1. Sc2C (P-3m1, #164), Ag incorporated on the Sc sublattice (Ag_Sc), x_Ag = 12.5%: DFT (PBEsol) electronic density of states near the Fermi level (within about 0.4 eV) 0.565 states/eV per atom